Computed values

Al5As2Sb3 (Cm), (010) surface plane, slab thickness = 6.3 Å; r2SCAN meta-GGA; ionization energy 5.3 eV
Na2LiCoH6, (110) film, about 7 Å thick; r2SCAN meta-GGA; ionization energy 4.7 eV
tellurium (Pm-3m), (111) surface plane, slab thickness = 10.9 Å; r2SCAN meta-GGA; ionization energy 5.5 eV; vs experimental value: Te (P3121): ionisation energy 4.9 eV (photoemission threshold)
Th2S2SeH2, sheet; r2SCAN+D4; ionization energy 7.5 eV
Ga5P3As2 (C2), (100) surface plane, slab thickness = 17.5 Å; HSE06@PBE; ionization energy 5.1 eV
HgSnS (P21/m), (010) surface plane, slab thickness = 9.9 Å; PBEsol+D3(BJ); ionization energy 4.2 eV
LiSnAs (R-3m), (10-11) surface plane, slab thickness = 7.2 Å; GGA-PBEsol; ionization energy 3.7 eV
titanium dibromide, vanadium on the Ti site in a sheet, V doping level: 25%; DFT-LDA (remark: doubtful: the cells may be in different spin or electronic states, so their differences needn't come from the stated change); ionization energy 4.3 eV
CdSbI (P21/m), sheet, thickness of 2 layers; HSE06+D3(BJ); ionization energy 5.6 eV
SrLa2SnO6 (P21/c), (001) surface plane, slab thickness = 12.0 Å; r2SCAN+D3(BJ); ionization energy 5.1 eV
Ca2MgWN4 (Pmn21), (110) surface, 9.5 Å film; GGA-PBEsol; ionization energy 3.7 eV
MgZnS2 (Pmc21), (010) surface, 13.5 Å film; PBEsol+D3; ionization energy 6.1 eV